First-principles data

HSE06 hybrid DFT gives an interstitial H atom paired with P substituting for Ge in zincblende GeSi (ordered phase of the alloy, minimum-energy defect configuration at each q) (remark: not checked against measurements) a lowest principal value of the elastic dipole (positive if it expands the crystal) (charge 0) of -1.8 eV, a middle principal value of the elastic dipole (positive if it expands the crystal) (charge 0) of -1.8 eV and a highest principal value of the elastic dipole (positive if it expands the crystal) (charge 0) of 3.0 eV.
DFT (PBEsol) gives wz-AlN with a cation-site Lu concentration of 16.7% ((0001) film, equibiaxial strain +3%, one SQS realization, cell contents Al40Lu8N48) (remark: not checked against measurements) a lattice constant a of 3.311 Å and a lattice constant c of 4.901 Å.
rev-vdW-DF2 predicts that the reaction Ta((CH3)3CN)(N(CH3)2)(NH2)* → Ta((CH3)3CN)(N(CH3)2)* + NH2* on N-terminated ε-TaN(10-11) (remark: this method missed its lab check) has an activation barrier from the adsorbed reactant of 0.93 eV.
optB88-vdW//rev-vdW-DF2 predicts that the reaction N2H4* → NH2NH* + H* on Rh(111) precovered with 7.9 NH per nm² (1.01 nm² cell) (remark: not checked against measurements; the layer rearranges into a higher form than its reference, and a lower one may exist) has a reaction energy (each species adsorbed separately) of 0.84 eV.
ωB97X-D3(BJ) predicts that gaseous Zn(GeH3)Cl (name: chloro(germyl)zinc) has a Zn-Ge distance of 2.364 Å, a Zn-Cl distance of 2.114 Å and a Cl-Zn-Ge angle of 180 degrees.
r²SCAN+rVV10 predicts that the reaction O-H* + HfCp(NMe2)3 → O-Hf(C5H5)(NMe2)2* + HNMe2 (first ligand exchange) on hydroxylated monoclinic ZrO2(001), with 7.5 bridging OH per nm² (1.07 nm² supercell) has a highest occupied level of the slab (before the step, relative to vacuum) of -7.09 eV, a lowest unoccupied level of the slab (before the step, relative to vacuum) of -2.70 eV, a highest occupied level of the slab (after the step, with any gaseous product gone, relative to vacuum) of -4.73 eV and a lowest unoccupied level of the slab (after the step, with any gaseous product gone, relative to vacuum) of -2.49 eV.
a collision-limit estimate on ωB97M(2)//PBE0-D3(BJ) gives the gas-phase reaction Mo(C6H6)(CO)3 → Mo(C6H6)(CO)2 + CO (remark: not checked against measurements) a log10 of an upper bound on the high-pressure rate constant in s⁻¹ (200 °C) of -5.4, a log10 of an upper bound on the high-pressure rate constant in s⁻¹ (300 °C) of -1.3 and a log10 of an upper bound on the high-pressure rate constant in s⁻¹ (400 °C) of 1.6.
transition-state theory on rev-vdW-DF2//r²SCAN+rVV10 gives the reaction [C2H5O]* + MoCl5 → Cl* + [C2H5O]MoCl4 at a full inhibitor layer of ethanol (bound by EtOH + OH* → C2H5O* + H2O; 3.4 per nm²) on native oxide of molybdenum, modeled as amorphous MoO3 with 4.1 OH per nm² (supercell area 1.46 nm², p_gas = 10 Pa) (remark: not checked against measurements; from a constrained structure, not a true saddle; in the adsorbed product the ligand only bridges to the surface; one patch of a glass that a learned potential made; the products lie above the transition state; with estimated vibrations) a log10 of the reverse rate constant in s⁻¹ (400 °C) of 11.1.